Calculated properties

crystal & case & theory & remark & number of electrons donated by the defect to the bottom electrode's own atoms (Bader analysis) & defect-induced Bader electron gain of the top electrode's own atoms & moved-O Bader charge [e] & z-depth of the moved O relative to the electrode's first metal plane (positive into the electrode) [angstrom] \\
\hline
FE HfO$_{2}$(001) (Pca2_1) between Si-terminated WSi$_{2}$(001) plates with no voltage across them & 8 cation planes thick, tetragonal WSi2 strained to fit the film, abrupt single-domain model, polarization counted from cubic fluorite, polarized from bottom to top, with one O moved from the film's outermost layer into the electrode at the bottom interface, one per 52 Å², neutral cell & r2SCAN+rVV10 & not checked against measurements & -0.37 & 0.05 & -1.59 & 2.18 \\